Crystal	Symmetry	Theory	Remark	ΔE_f [eV atom⁻¹]
IrRh2Pt	P4/mmm	r²SCAN	-	-0.05
Hf4SnSe9Te	Cm	optPBE-vdW	doubtful: it includes the strain energy of another functional's geometry	-1.08